DFT results

| Crystal | Space group | System | Method | Formation energy [eV] |
|---|---|---|---|---|
| GaSb (gallium antimonide) | R-3m | neutral antisite Ga on the Sb sublattice, 28-atom cell, Ga-rich | optPBE-vdW | 0.5 |
| IrNiGe2 | Pmc21 | neutral Ge vacancy (next to 2 Ge, 2 Ir and 4 Ni), 32-atom cell, from the pure elements | PET-OMAD-S (machine-learned potential) | 2.7 |